Al2Si2O7 (C2/m, #12) was studied in r2SCAN, where its conduction-band effective mass equals 0.42 m₀. Within LDA+U, CuAlBr4 (I-4) is found to have a conduction-band effective mass of 0.30 m₀. Within HSE06, YInSe3 (P2_1/m, #11) is found to have a conduction-band effective mass of 0.26 m₀. Al2GaB2P5 (Cm, #8) was studied in MS1, where its conduction-band effective mass equals 0.35 m₀. Cs2SrZnBi2 (P-4m2, #115) was studied in TASK, where its conduction-band effective mass equals 0.19 m₀. Mg2BeSe3 (Cc) was studied in r2SCAN, where its conduction-band effective mass equals 0.39 m₀. Within r²SCAN+rVV10, LaZrTaO6 (P4_2nm, #102) is found to have a conduction-band effective mass of 2.13 m₀. Within revTPSS, Cd2SnGeP4 (I-4, #82) is found to have a conduction-band effective mass of 0.07 m₀. CaSn2Te3 (P-3m1) was studied in r2SCAN, where its conduction-band effective mass equals 0.19 m₀. Cd4S3Te (Pmn2_1, #31) was studied in r²SCAN+D4, where its conduction-band effective mass equals 0.14 m₀. Within r2SCAN, K4Ca2Cd2BiSb3 (Fmm2, #42) is found to have a conduction-band effective mass of 0.13 m₀. Within LDA, YAsO2F2 (P-4m2, #115) is found to have a conduction-band effective mass of 0.74 m₀. K2Ag2TiSe4 (C222, #21) was studied in PBEsol (remark: doubtful), where its conduction-band effective mass equals 0.80 m₀. Within rVV10, I8BrCl3 (P1, #1) (remark: doubtful) is found to have a conduction-band effective mass of 1.06 m₀. K5PS (P4/mmm, #123) was studied in SOGGA, where its conduction-band effective mass equals 0.20 m₀. SrMg3SnN4 (Cm, #8) was studied in rMS-RPBEl, where its conduction-band effective mass equals 0.18 m₀. CdZn4O5 (C2/m, #12) was studied in r2SCAN, where its conduction-band effective mass equals 0.19 m₀. Within vdW-DF3-opt2, Al6As5Sb (P3m1, #156) is found to have a conduction-band effective mass of 0.32 m₀. Within r²SCAN+D3(BJ), Mg4Cl3FAt4 (I-42m, #121) is found to have a conduction-band effective mass of 0.22 m₀. K3SeO4H (P-43m, #215) was studied in r2SCAN (remark: doubtful: two programs disagree under PBEsol), where its conduction-band effective mass equals 1.69 m₀. Within MS0, Rb2Na2HfTe4 (C222, #21) is found to have a conduction-band effective mass of 1.21 m₀. Within r²SCAN+D3(BJ), Zn4SeS3F4 (P1, #1) is found to have a conduction-band effective mass of 0.65 m₀. In2SnSi3O11 (P1, #1) was studied in r²SCAN+rVV10, where its conduction-band effective mass equals 0.49 m₀. Within MN15-L, CsAgTe (P-6m2, #187) is found to have a conduction-band effective mass of 0.10 m₀.